DFT results

A surface Mo atom (bonded to 2 O and 10 Mo, and to I of the adsorbate; 1.1 Å below the adsorbate-free surface's top heavy atom) beside intact adsorbed EtI on Mo(110), with half a layer of O in threefold hollows (2×1) (coverage 0.89 per nm²) was studied in r2SCAN+rVV10, where its shortest bond length Mo-O equals 2.04 Å, its longest bond length Mo-O equals 2.08 Å, its shortest bond length Mo-Mo equals 2.60 Å, its longest bond length Mo-Mo equals 3.18 Å and its bond length Mo-I (to the adsorbate) equals 3.19 Å.